* Al<sub>2</sub>SeS, freestanding sheet: r2SCAN average electron effective mass 0.53 m_0
* NbTaK<sub>6</sub>Se<sub>16</sub> in C2: PBE average electron effective mass 1.08 m_0
* Sn<sub>3</sub>SiO<sub>8</sub> in C2/m: PBE average electron effective mass 0.21 m_0
* BiAgCs<sub>2</sub>IBr<sub>5</sub> in I4mm, under 6 GPa: PBE+D3(BJ) average electron effective mass 0.26 m_0
* GaIn<sub>5</sub>As<sub>2</sub>P<sub>4</sub> in P1, under uniaxial strain of -2% in the [010] direction: PBEsol average electron effective mass 0.04 m_0
* Y2CdSe4 in Fd-3m, at 2 GPa: TASK average electron effective mass 0.23 m_0
* Al<sub>4</sub>CdO<sub>7</sub> in C2/c, under uniaxial strain of +1.2% in the [100] direction: rSCAN average electron effective mass 0.42 m_0
* anti-Ruddlesden-Popper Sr4P2O in I4/mmm, +4.5% biaxial strain in the (001) plane: PBE+D3 average electron effective mass 0.28 m_0